DFT results

| Crystal | Method | Length of the reacting Hf–I bond in the first reactant [Å] | Mayer bond order (MBO) of the reactive Hf–I bond in the first reactant | Hf Hirshfeld charge (first reactant) [e] | Internuclear distance of the reacting B–H bond in the second reactant [Å] | MBO of the reacting B–H bond in reactant 2 | q_Hirshfeld(B) in reactant 2 [e] |
|---|---|---|---|---|---|---|---|
| gas-phase ligand exchange between HfHI3 and BH3 to form HfH2I2 and BH2I | ωB97X-D3(BJ) | 2.64 | 1.23 | 0.46 | 1.20 | 0.98 | 0.18 |